compound, theory, separation of the two central atoms [Å]
gaseous [AlH2Br]2, PBE0-D3(BJ), 2.853